First-principles data

PBEsol gives an ultrathin sheet of Al6Te3Se2S (remark: doubtful: the cell and its end members may not have kept one structure) a mixing energy relative to isostructural Al2TeSe and Al2TeS sheets of -2.160 meV/atom.